We ran optPBE-vdW on a Pb-for-Sb substitution (3-fold site) in InSb2Se3 (P-3m1) (1 in every 12 substituted) and found that its theoretical gap between filled and empty levels is 0.000 eV.

When MgN2V (R-3m) is calculated with PBEsol+DMFT, the largest lasting moment of a d shell in the paramagnet is 0.392 μB, the largest instantaneous moment of a d shell is 1.662 μB and the mass enhancement of the quasiparticles is 1.468.

We ran PET-OMat-S (machine-learned potential) on Mn5Fe3Co4Si4 (P-43m) and found that its bulk modulus is 231 GPa.

When Mn2Fe4PdNi5 (P2/m) is calculated with HSE06, the density of states within about 0.4 eV of the Fermi level is 0.370 states/eV per atom, the spin polarisation near the Fermi level is -39.22 % and the largest spin moment on one atom is 3.826 μB.

When a N-for-C substitution (next to 4 Hf and 2 Zr) in ordered Hf0.4Zr0.6C (C2/m) (1 in every 15 substituted) is calculated with PBEsol, the substitution energy is -2.29 eV.

We ran r2SCAN on a Zr-for-Ta substitution in Al4NbNi2Ta (Cm) (1 in every 4 substituted) and found that its density of states within about 0.4 eV of the Fermi level is 0.609 states/eV per atom.

We ran PBEsol on Ga2PdPtZr2 (P-6m2) and found that its density of states within about 0.4 eV of the Fermi level is 0.582 states/eV per atom.

We ran HSE06 on Sn substituting for Ge in stannite Cu2CdGeSe4 (I-42m) (1 in 8) (remark: doubtful: it includes the strain energy of another functional's geometry) and found that its substitution energy is -0.18 eV.

We ran r2SCAN on a Sn-for-Co substitution in Heusler Co2FeGe (1 in every 16 substituted) and found that its density of states within about 0.4 eV of the Fermi level is 0.471 states/eV per atom, its spin polarisation near the Fermi level is -42.37 %, its net spin moment of the cell is 48.4 μB and its largest spin moment on one atom is 3.207 μB.

When the (100) face of ordered In0.2Ga0.8As (I-4m2) (4.1 Å thick layer) is calculated with HSE06, the mean distance to the nearest neighbour is 2.421 Å, the distance between the film's outermost nuclei is 3.072 Å and the shortest distance between two atoms is 2.394 Å.

We ran HSE06 on GePtTe (P213) and found that its theoretical widest gap near the Fermi level is 0.501 eV and its theoretical gap between filled and empty levels is 0.501 eV.

When BHf2N (P21/m) is calculated with PBEsol, the density of states within about 0.4 eV of the Fermi level is 0.277 states/eV per atom.

We ran vdW-DF2 on Ir substituting for Co in Heusler MnCo2Si (Fm-3m) (1 in 16) and found that its density of states within about 0.4 eV of the Fermi level is 0.410 states/eV per atom, its spin polarisation near the Fermi level is 52.95 %, its net spin moment of the cell is 40 μB and its largest spin moment on one atom is 2.961 μB.

When Au2In2Ni3 (R-3m) is calculated with r2SCAN, the energy of formation is -0.05 eV per atom.

We ran PBEsol on Sb4Se8Si (F-43m) and found that its onset of strong absorption (10 per μm) is 1.383 eV, its reflectance at 589 nm is 45.73 %, its refractive index at 589 nm is 4.878, its extinction coefficient at 589 nm is 1.186, its refractive index at 193 nm is 1.114 and its extinction coefficient at 193 nm is 1.898.

We ran PET-OMat-S (machine-learned potential) on Sr substituting for Lu in M'-LuTaO4 (P2/c) (1 in 4) and found that its substitution energy is 4.10 eV.